DFT results

Within r²SCAN, Ti4SiC3 [P63/mmc] is found to have a computed band gap of 0.00 eV.

Within r²SCAN, LiCu2TaSe4 [P-42m, No. 111] is found to have a magnetic moment of 0.00 μB/atom.

Li2SiTeS2 [Cmc21, No. 36] was studied in r²SCAN, where its magnetic moment equals 0.00 μB/atom.

Within r2SCANh, CuCdGeO4 [P4122, No. 91] is found to have a formation energy of -1.36 eV/atom.